First-principles data

Calculations on a recoiling N atom in cubic BN (F-43m) (PKA coordinated by 4 B, 184-atom supercell, 0 K, recoil about 3° off [100] and 52° from the direction to a bonded neighbor, impact parameter 0.2 Å with the N atom 3.6 Å ahead, single trajectory, PKA energy 29.7 eV) with HSE06 on r2SCAN geometries (remark: not checked against measurements) yield a total formation energy of the relaxed residual defects of 15.38 eV.